Compound & Symmetry & Case & Method & Remark & Result \\
\hline
V₂AlN & P6₃/mmc & (112̄0) facet, 4.3 Å film & PBEsol & - & density of states within about 0.2 eV of the Fermi level 0.746 states/eV per atom \\
K₃Ta₂PbO₉ & P3̄m1 & neutral Pb_Ta defect, 30-atom cell, from the pure elements & r2SCAN+rVV10 & - & formation energy 10.6 eV \\
Pd₆Au₅Al & Immm & - & r2SCAN+SOC & - & calculated band gap 0.0 eV \\
Na₂NiPbO₄ & P2/m & neutral V_Na defect (site 1 of 2), 32-atom cell & PBEsol & - & net spin moment of the cell 7 μB; largest spin moment on one atom 1.491 μB \\
V₂Ir₃Al & P4/mmm & - & SevenNet-0 (machine-learned potential) & - & elastic constant C44 87.50 GPa; Poisson's ratio (Hill average) 0.414; longitudinal speed of sound in a polycrystal 4.580 km/s; transverse speed of sound in a polycrystal 1.756 km/s; elastic Debye temperature 246.5 K \\
MgYPd2 & P4/mmm & - & PBEsol & - & density of states within about 0.2 eV of the Fermi level 0.399 states/eV per atom; mean Fermi velocity 6.613 10⁵ m/s; shear modulus (Hill average) 33.30 GPa; Young's modulus (Hill average) 89.92 GPa; elastic constant C11 122.7 GPa; elastic constant C12 85.24 GPa \\
Ir3Al4 & R-3m & (0001) surface, 13.5 Å film & LDA & - & density of states within about 0.2 eV of the Fermi level 0.440 states/eV per atom \\
LaCuO3 & R-3c & Ba substituting for La, 1 in 8 & r2SCAN+SOC & - & density of states within about 0.4 eV of the Fermi level 0.218 states/eV per atom \\
2Ha-TaSe₂ & - & Ga_Ta defect, 1 in 8 & r2SCAN+D3(BJ) & - & lattice constant a 3.465 Å; lattice constant c 13.00 Å; mean distance from the doped site to its 6 nearest neighbours 2.633 Å; change in volume per atom 1.216 % \\
ordered InTe₀.₅Se₀.₅ & P3̄m1 & - & evGW0@r2SCAN & - & calculated band gap 1.2 eV \\
Sr₂CdTeO₆ & C2/m & neutral Liᵢ defect, 30-atom cell, from the pure elements & HSE06 & doubtful: it includes the strain energy of another functional's geometry & formation energy 1.0 eV \\
Fe2Co2Al7 & C2/m & - & HSE06 & - & density of states within about 0.4 eV of the Fermi level 0.158 states/eV per atom; spin polarisation near the Fermi level 12.30 %; largest spin moment on one atom 2.369 μB \\